First-principles data

Ag3Tl2BiO6 in C2/m, +0.8% (100) biaxial strain by HSE06 → computed electronic band gap 2.07 eV